Calculated properties

- amorphous InGaZnO4 of low density (5.53 g/cm³), O atom (bonded to 2 Ga and 1 Zn; 3.26 Å from the defect) at an O vacancy holding one H (charge +1; as H on metal; the missing O was bonded to 1 In, 1 Ga and 1 Zn; nearest metals Ga at 1.7 Å, Zn at 2.0 Å, In at 2.3 Å, Ga at 2.8 Å and Ga at 3.3 Å): r²SCAN (remark: not checked against measurements; a learned potential made the glass; includes a lasting rearrangement of the glass; without the cell's charged background, about 0.2 eV higher per unit of positive charge; with the core hole its sign may differ) initial-state O 1s binding-energy shift (relative to its element's mean in the defect-free film) -0.25 eV, initial-state O 1s binding-energy shift (relative to the same atom without the defect) 0.11 eV